Calculated properties

DD-RSH-CAM run on Al7BN8 (Cm), Ru_{Al}, atomically ordered alloy, substitution at the 4b Wyckoff site, 4 neighbouring N atoms, average site–N distance 1.90 Å (remark: a charge may not be stable; the carriers may be the host's own) finished: q_min (lowest stable charge state) = -4 e
DFT-r2SCAN run on non-crystalline In-Ga oxide of metal composition In:Ga = 1:5, Ga atom (bonded to 4 O and 1 H; to 4 O without the defect; 1.77 Å from the defect) at an O vacancy with two H 4.2 and 7.2 Å away (charge +2; as one H on metal and a hydroxyl; the missing O was bonded to 3 Ga; the metals nearest to the vacant site are Ga at 1.9 Å, Ga at 2.2 Å, Ga at 2.3 Å, Ga at 3.0 Å and Ga at 3.0 Å) (remark: such values missed their lab check; a learned potential made the glass) finished: gallium-71 quadrupolar coupling C_Q = -8.8 MHz, EFG asymmetry parameter η = 0.36
DFT-HSE06 run on N vacancy near the Si3N4-on-Si(001) interface after F addition to the defect, distance from interface 1 into the amorphous Si3N4: 2.1 Å (remark: one site in one model; this method missed its lab check) finished: 29Si isotropic hyperfine interaction at the main spin-bearing atom, charge state -1 = -1072.0 MHz
rev-vdW-DF2 run on low-cristobalite SiO2(101) (single-silanol coverage: 4.9 nm⁻²), band of the symmetric Si-C stretch of CH3 bonded to Si (mixed with the symmetric Si-O stretch of O bonded to two Si; one mode per cell) at the reacting site before the step O-SiMe3* + ZrCl4 → O-ZrCl3* + SiMe3Cl (earlier: SiMe3(NMe2) binds at O-H and loses NMe2 as HNMe2), cell covering 1.6 square nanometres finished: average interatomic distance in the bonds that stretch = 1.871 Å
PBE0-D3(BJ)/SMD//B3LYP-D4 run on aqueous reaction Si(CH3)2(OSiH3)(CH=CH2) + H3PO4 → Si(CH3)2(CH=CH2)(OP(O)(OH)2) + SiH3(OH), non-ionized species at 1 mol·L⁻¹ in pure water, solvent not modeled explicitly (remark: checked against only a few measurements) finished: reaction free energy at 25 °C = -0.4 kJ mol⁻¹
transition-state theory on r2SCAN+rVV10 run on one Si atom on free-standing graphene with a single C vacancy whose 3 rim atoms are replaced by N (remark: not checked against measurements; only between two bound sites, not for getting free; leaving the opening costs more; rough, by a factor of ten or more; no tunnelling) finished: decadic logarithm of the rate coefficient in s⁻¹ for surmounting the through-sheet barrier from the landing site at 25 °C = -41.6, log10 k₀ (s⁻¹) for barrier crossing through the sheet from the landing site at 25 °C = 12.2, decadic logarithm of the rate coefficient in s⁻¹ for surmounting the through-sheet barrier from the landing site at 400 °C = -11.4, log10 k₀ (s⁻¹) for barrier crossing through the sheet from the landing site at 400 °C = 12.4
BEEF-vdW on rev-vdW-DF2 geometries run on bare monoclinic HfO2(001), ordered monolayer of the sulfonic acid C10H5F17O3S (R-SO3H → RSO3* + H*, R = 1H,1H,2H,2H-perfluorodecyl, H* on a surface anion) (remark: not checked against measurements; the surface may rebuild to a lower form; a small difference, which magnifies errors; at one density or more, includes a rearrangement of the surface) finished: reaction energy ΔEr per molecule inserted into the monolayer (from 1.90 to 2.53 molecules/nm², negative if downhill) = -2.9 eV, reaction energy ΔEr per molecule inserted into the monolayer (from 2.53 to 3.79 molecules/nm², negative if downhill) = -2.7 eV
PBEsol on HSE06 geometries run on beta-Ga2O3 (C2/m), Li on Ga's site next to S on O's site, charge +1, spin 1/2, on the Ga site with 4 O at a mean 1.84 Å and the O site with 3 Ga at a mean 1.91 Å, about C1 symmetry, nucleus: S with 1 O at 1.59 Å, 1 Ga at 2.38 Å and 1 Li at 2.47 Å, part of the defect and with the most spin (remark: this charge is never the stable one; the isotropic part lacks core polarization) finished: ³³S Fermi contact hyperfine coupling = 26.3 MHz, ³³S axial hyperfine coupling constant b (where A∥ = a + 2b) = 63.3 MHz
LC-ωPBE-D3(BJ)/SMD//B3LYP-D4 run on the aqueous cleavage of the Si-Ge bond of SiH2-Ge on an edge of a ten-atom cage cut from silicon and capped with H, as on a (100) face, with Si elsewhere (a cluster model of SiGe) by OH⁻, 3 further explicit waters, etchant at 1 mol/L, direct path with no adduct (remark: this method missed its lab check; ωB97M-V's barriers for Ge and SiGe are far above those from measured etch rates) finished: maximum Gibbs energy rise from the reactants or any minimum to a later transition state at 25 °C = 59.3 kJ mol⁻¹, log10 of the Eyring rate constant per bond (s⁻¹) at 25 °C and 1 M etchant = 2.4
DFT-PBEsol run on amorphous InGaZnO4 with 6.9 OH/nm², band of the O-H stretch of hydrogen-bonded OH bonded to Ga and In (one mode per cell) at the reacting site before the step O-ZrCl3* + H2O → O-ZrCl2(OH)* + HCl (earlier: ZrCl4 binds at O-H and loses Cl as HCl), cell covering 1.2 square nanometres (remark: not checked against measurements; one small patch, and a learned potential made the glass; other bonds also changed, which the equation doesn't show; rough, from few k-points) finished: in-plane infrared intensity Ix + Iy per cell = 2200 km/mol
RPA@PBEsol//r2SCAN+rVV10 run on GaN(0001), with NH2 on three in four of the top Ga atoms and NH3 on the rest, after adsorbing 1.9 HF per nm², reaction HF(g) → HF(surface, split or whole), 1.05 nm² cell (remark: not checked against measurements; the polar slab has an unscreened field) finished: mean energy change of the reaction on going from zero to this coverage = -1.42 eV
rev-vdW-DF2//r2SCAN+rVV10 run on Ge(100)-(2×1):H (one H on each dimer atom) after adsorbing 0.8 HCl per nm², reaction HCl(g) → HCl(surface, split or whole), simulation cell with a 1.28 nm² cross-section parallel to the surface (remark: r2SCAN+rVV10 missed its lab check on metals; a rebuilt layer, which a real surface needn't reach) finished: mean energy change of the reaction on going from zero to this coverage = -0.60 eV
RPBE//rev-vdW-DF2 run on Al(CH3)2 on Al/Ir-terminated IrAl(110) with 7.8 preadsorbed CH3 per nm², 1.02 nm² of surface per periodic cell (remark: the same calculation in rev-vdW-DF2 missed its lab check on clean surfaces; an adsorbed state may be short-lived) finished: E_form (ref. Al(s), CH4(g), H2(g)) = 2.50 eV, adsorption energy penalty vs. the clean surface (positive = weaker binding) = 2.24 eV
DFT-HSE06 run on a Si vacancy with added 2 H near the interface of nitrided SiO2 on 4H-SiC(11-20), 2.2 Å into the 4H-SiC from interface 1 (remark: one site in one model; the defect moves or rebonds away from this site; includes a wider rearrangement of the stack; a broken-symmetry spin state; not checked against measurements) finished: binding energy of 2 H relative to free atoms (positive = bound), in charge state 0 before and after = 7.68 eV
r2SCAN+rVV10 run on clean 2×1-reconstructed Si(001) surface, gain peak (mostly the Si-H stretch of SiH3 bonded to Si; the 2nd highest in wavenumber of 3 such) in the infrared difference spectrum (after less before, reacting groups only, field normal to the surface, 20 cm-1 line width) of the step Si2H6(g) → Si2H5* + H* (at neighbouring atoms of two dimers in one row (bare Si and bare Ge)), cell covering 2.4 square nanometres (remark: the product may have lower forms) finished: harmonic vibrational frequency = 2191 cm-1
ωB97M-V/SMD//B3LYP-D4 run on aqueous H3O⁺-assisted hydrolysis of the B-N bond of the B(NH2)2-NHB(NH2)2 cluster, a model of boron nitride, with 3 extra explicit water molecules and 1 M etchant, via an associative route (remark: this method missed its lab check; probably overstates the barrier, as another protonated group would leave first) finished: maximum Gibbs energy rise from the reactants or any minimum to a later transition state at 25 °C = 50.2 kJ mol⁻¹, log10 of the Eyring rate constant per bond (s⁻¹) at 25 °C and 1 M etchant = 4.0
RPBE//rev-vdW-DF2 run on the reaction SiH3Cl* → SiH3* + Cl* on Si-terminated Mo3Si(110) precovered with 8.9 Cl per nm², 1.35 nm² cell (remark: the layer rearranges into a higher form than its reference, and a lower one may exist; the saddle has no imaginary mode on a rigid slab; DFT didn't follow the whole path) finished: reverse Ea relative to isolated adsorbed products = 0.99 eV
DFT-PBEsol run on Y,H-codoped polar orthorhombic HfO2 (Pca2₁) with Y on 3.12% of cation sites and H on 1.56% of anion sites, stress-free boundary conditions, one quasirandom Hf31YO63H simulation cell, whole-cell polarization switching that swaps polar and spacer layers (remark: not checked against measurements; another path to the same state is lower) finished: polarization reversal barrier = 93.0 meV per formula unit
HSE06 ΔSCF on r2SCAN+rVV10 geometries run on hydroxylated wurtzite ZnO(0001), with 5.6 bridging OH per nm², surface Zn atom (bonded to 3 O; 1.4 Å below the adsorbate-free surface's top heavy atom) beside reacted SiH3(NiPr2) (split into C6H16NSi (on O) and H (on Zn)), coverage 0.92 per nm² (remark: its lab check passed, but had no case like this; the slab has an unscreened polarization field; the slab's own field lowers the top's lines by roughly 0.2 eV against the substrate's; other products may be lower) finished: Zn 2p3/2 BE shift from the substrate signal = 0.96 eV
r2SCAN ΔSCF on r2SCAN+rVV10 geometries run on adsorbate-free (111) surface of CoSi2 with Si/Co/Si as its top three atomic layers, I atom (in I2Si; bonded to Si, and to Co of the surface) of reacted SiI4 (split into I2Si (on Co and Si) and 2 × I (on Co and Si)), adsorption density 0.91 nm⁻² (remark: its lab check passed, but had no case like this; other products may be lower) finished: binding energy of the I 3d5/2 photoemission line (zero at the Fermi level, calibrated using one measured line) = 620.02 eV
optB88-vdW//rev-vdW-DF2 run on Me-amd adlayer on the Al-terminated (10-11) surface of Ni2Al3, 1.21 nm² cell, Me-amd: N,N'-dimethylacetamidinate (remark: not checked against measurements; a forced packing, past saturation) finished: average formation energy ΔE_form per adsorbed species at 5.0 adsorbates/nm², with gaseous CH4, NH3 and H2 as references = 3.51 eV
PBE0-D3(BJ)/SMD//B3LYP-D4 run on the aqueous cleavage of the Ge-Ge bond of Ge(GeH3)3-GeH3 (a cluster model of germanium) by HF2⁻ with NH4⁺, 3 further explicit waters, etchant at 1 mol/L, its parts already together, direct path with no adduct (remark: this method missed its lab check; ωB97M-V's barriers for Ge and SiGe are far above those from measured etch rates) finished: maximum Gibbs energy rise from the reactants or any minimum to a later transition state at 25 °C = 174.4 kJ mol⁻¹, log10 of the reaction rate per bond in 1/s from the Eyring equation at 25 °C with the preassociated etchant complex at 1 M = -17.8
transition-state theory on RPBE with r2SCAN+rVV10's prefactor run on isolated Ir adatom at an Zn-alloyed B-type step edge on Ir(111) (Zn in alternate edge sites) (remark: the same calculation in r2SCAN+rVV10 missed its lab check on barriers; the adatom is metastable, as it's lower once it enters or rearranges the surface; the added element's arrangement is assumed; the prefactor is assumed, and may be tenfold off) finished: interlayer mass-transport rate per path, exchange mechanism, downward, at 25 °C = 22000 s⁻¹, interlayer mass-transport rate per path, exchange mechanism, downward, at 100 °C = 910000 s⁻¹, interlayer mass-transport rate per path, exchange mechanism, downward, at 250 °C = 6.2e+07 s⁻¹, interlayer mass-transport rate per path, exchange mechanism, downward, at 400 °C = 6.5e+08 s⁻¹
DFT-r2SCAN run on amorphous In-Zn oxide (In:Zn = 1:1), O atom (bonded to 2 In and 2 Zn; 3.17 Å from the defect) at interstitial H (charge -1; as H on metal; nearest metals Zn at 1.6 Å, In at 2.0 Å, In at 2.7 Å, Zn at 2.7 Å and Zn at 2.8 Å) (remark: such values missed their lab check; a learned potential made the glass; usually not the lowest form at this charge; includes a lasting rearrangement of the glass) finished: ¹⁷O C_Q = -2.28 MHz, EFG asymmetry parameter η = 0.78